Simulation summary

amorphous InGaZnO4 quenched at 270 K/ps, In atom (neighbours O at 2.04, 2.09, 2.10, 2.18 and 2.26 Å; nearest metal In at 3.13 Å; 4.93 Å from the defect) at an O vacancy (charge +1; the missing O was bonded to 2 Ga and 1 Zn; nearest metals Ga at 1.8 Å, Ga at 2.0 Å, Zn at 2.5 Å, Zn at 3.1 Å and In at 3.3 Å); LAK on r2SCAN geometries (remark: a learned potential made the glass; this form is never the stable one in HSE06); Ns↑ − Ns↓ in the atom's PAW sphere: 0.002 electrons; p contribution to the atom's net spin in its projector augmented-wave (PAW) sphere: 0.002 electrons; local d spin magnetization in the PAW sphere: 0.001 electrons